Computed values

compound & theory & remark & log₁₀ of the desorption rate coefficient in s⁻¹ at 200 °C & log₁₀ of the desorption rate coefficient in s⁻¹ at 300 °C & log₁₀ of the desorption rate coefficient in s⁻¹ at 400 °C \\
\hline
MoBr3 surface species on tetragonal MoSi2(110) with Mo and Si in the outermost layer & detailed balance with unit sticking on r2SCAN+rVV10//rev-vdW-DF2 & the same calculation in rev-vdW-DF2 missed its lab check on binding energies & -33.1 & -24.2 & -17.9 \\
Ir(111) with adsorbed SiCl3CH3 & detailed balance with unit sticking on optB88-vdW//rev-vdW-DF2 & the same calculation in rev-vdW-DF2 missed its lab check on binding energies & 10.0 & 10.9 & 11.6 \\
Al(CH3)Cl2 adsorbed on Al/Ir-terminated IrAl(110) & detailed balance with unit sticking on rev-vdW-DF2 & this method missed its lab check on binding energies & -2.6 & 0.8 & 3.2 \\
MoBr4 adsorbed on Mo(110) & detailed balance with unit sticking on RPBE//rev-vdW-DF2 & the same calculation in rev-vdW-DF2 missed its lab check on binding energies; some starts fell apart, so it may be short-lived & -24.5 & -17.1 & -12.0 \\
SiH3N(CH3)2* on Si-terminated TaSi2(10-12) & detailed balance with unit sticking on r2SCAN+rVV10//rev-vdW-DF2 & the same calculation in rev-vdW-DF2 missed its lab check on binding energies; some starts fell apart, so it may be short-lived & 0.2 & 3.4 & 5.7 \\
CH2CHCCH/CoSi2(110) with mixed Co/Si termination & detailed balance with unit sticking on RPBE//rev-vdW-DF2 & the same calculation in rev-vdW-DF2 missed its lab check on binding energies & 1.5 & 4.6 & 6.7 \\
CO* on Al-terminated RuAl(100) & detailed balance with unit sticking on optB88-vdW//rev-vdW-DF2 & the same calculation in rev-vdW-DF2 missed its lab check on binding energies & 6.6 & 8.0 & 9.0 \\
Al(CH3)2Cl* on Al-terminated Al3Ti(110) & detailed balance with unit sticking on rev-vdW-DF2 & this method missed its lab check on binding energies; an adsorbate has partly split; some starts fell apart, so it may be short-lived & 6.6 & 8.4 & 9.6 \\